DFT results

## AuScO₂ (R3̄m)
DFT-PBEsol results
Debye temperature (elastic): 319.8 K

## In5AlSb6 (C222)
PET-MAD-S 1.6 (machine-learned potential) results
Debye temperature (elastic): 202.7 K

## In₂STe₂ (Imm2)
DFT-r2SCAN results
Debye temperature (elastic): 159.0 K

## MgBeGe₂P₄ (I4̄)
DFT-r2SCAN results
Debye temperature (elastic): 475.5 K

## Mo₃Ru₄Co (Cmm2)
DFT-r2SCAN results
Debye temperature (elastic): 452.9 K

## CsKGe₂H₆ (Pm)
DFT-HSE06 results
Debye temperature (elastic): 174.3 K

## NbMn₂Ga (Fm3̄m), in the unit cell of MoMn₂Ga
DFT-PBEsol results
Debye temperature (elastic): 508.6 K

## Hf₃Rh₅ (Pbam)
DFT-HSE06 results
Debye temperature (elastic): 306.4 K

## Al₅NPAs₃ (Imm2)
MACE-MPA-0 (machine-learned potential) results
Debye temperature (elastic): 385.7 K

## GaSeS (P1)
DFT-r2SCAN results
Debye temperature (elastic): 223.3 K

## Au2NbSe (R-3m)
DFT-PBEsol results
Debye temperature (elastic): 173.0 K

## MgPb₃Sn₂Te₆ (P3m1)
DFT-r2SCAN results
Debye temperature (elastic): 196.4 K

## VIr₂Zn (P4/mmm)
DFT-PBEsol results
Debye temperature (elastic): 362.1 K

## Ga₂Si₂S₅O (Cm)
DFT-PBEsol results
Debye temperature (elastic): 428.4 K

## KTaSe2 (P63/mmc)
DFT-r2SCAN results
Debye temperature (elastic): 292.5 K

## Cs₂SCl₄Br₂ (I4/mmm)
DFT-HSE06 results
Debye temperature (elastic): 129.9 K

## RbTlSc2Te4 (P-6m2)
DFT-r2SCAN results
Debye temperature (elastic): 195.0 K

## Hf₂NbAl (Cmcm)
DFT-PBEsol results
Debye temperature (elastic): 276.7 K

## Zn3P2O8 (P-1)
DFT-r2SCAN results
Debye temperature (elastic): 450.6 K

## CaCuAs (P4/nmm)
PET-MAD-S 1.6 (machine-learned potential) results
Debye temperature (elastic): 337.0 K

## MoPtGe (Pnma)
DFT-PBEsol results
Debye temperature (elastic): 324.6 K

## CsKMgPb (P2₁/m)
DFT-r2SCAN results
Debye temperature (elastic): 119.7 K

## ZrTi₂S (Cmcm)
DFT-HSE06 results
Debye temperature (elastic): 535.0 K

## Pd₂Cu₃In₂ (C2/m)
DFT-r2SCAN results
Debye temperature (elastic): 233.0 K

## In3B2As4Sb (Cm)
PET-MAD-S 1.6 (machine-learned potential) results
Debye temperature (elastic): 307.2 K

## CaCdAs (C2/m)
DFT-PBEsol results
Debye temperature (elastic): 252.2 K

## Zr₃Se (Cmcm), in the unit cell of Ti₃Se
DFT-r2SCAN results
Debye temperature (elastic): 421.1 K

## HfZr₂Ni₄Ge₄ (Immm)
DFT-r2SCAN results
Debye temperature (elastic): 436.2 K

## TiPdGe (P-6m2)
SevenNet-0 (machine-learned potential) results
Debye temperature (elastic): 286.6 K

## BaZnGa₂ (Cmcm)
DFT-r2SCAN results
Debye temperature (elastic): 216.1 K

## Zn₅Sc₃ (Cmmm)
DFT-r2SCAN results
Debye temperature (elastic): 357.1 K

## Zr₃AlSe (Cmcm)
DFT-r2SCAN results
Debye temperature (elastic): 367.8 K